Calculated properties

r2SCAN+rVV10 run on KPb2SbTe4 (No. 160) (remark: without LO-TO splitting) finished: top zone-centre optical mode = 154 1/cm
r2SCAN+rVV10 run on RbSn2Br5 (I4/mcm) (remark: without LO-TO splitting) finished: top zone-centre optical mode = 180 1/cm
r2SCAN+rVV10 run on Bi4O7 (No. 4) (remark: without LO-TO splitting) finished: top zone-centre optical mode = 647 1/cm
r2SCAN+rVV10 run on CaSnTe2 (No. 6) (remark: without LO-TO splitting) finished: top zone-centre optical mode = 169 1/cm
r2SCAN+rVV10 run on Si3(BO3)4 (I-43d) (remark: without LO-TO splitting) finished: top zone-centre optical mode = 1498 1/cm
r²SCAN run on KNaCl2 (Imma) (remark: without LO-TO splitting) finished: top zone-centre optical mode = 203 1/cm
r2SCAN+rVV10 run on Y2O2(CN2) (P-3m1) (remark: without LO-TO splitting) finished: top zone-centre optical mode = 2135 1/cm
r2SCAN+rVV10 run on KSbP2S6 (No. 4) (remark: without LO-TO splitting) finished: top zone-centre optical mode = 669 1/cm
r²SCAN run on PbB2O4 (No. 60) (remark: without LO-TO splitting) finished: top zone-centre optical mode = 1545 1/cm
r²SCAN run on RbZr2F9 (Pnma) (remark: without LO-TO splitting) finished: top zone-centre optical mode = 552 1/cm
r²SCAN run on NaPbP (P63mc) (remark: without LO-TO splitting) finished: top zone-centre optical mode = 288 1/cm
r²SCAN run on CaMg2AsN (No. 123) (remark: without LO-TO splitting) finished: top zone-centre optical mode = 504 1/cm
r²SCAN run on TlRaLaF6 (I4mm) (remark: without LO-TO splitting) finished: top zone-centre optical mode = 366 1/cm
r²SCAN run on half-Heusler ZrRhSb (remark: without LO-TO splitting) finished: top zone-centre optical mode = 207 1/cm
r²SCAN run on LuMgF5 (No. 51) (remark: without LO-TO splitting) finished: top zone-centre optical mode = 556 1/cm
r²SCAN run on Sc2Ge2O7 (No. 227) (remark: without LO-TO splitting) finished: top zone-centre optical mode = 841 1/cm